Simulation summary

AgCuNb4 (P4mm) by rev-vdW-DF2 (remark: doubtful: it includes the strain energy of another functional's geometry) → formation energy referenced to the P4/nmm phases of Nb2Cu and Nb2Ag 10.31 meV atom⁻¹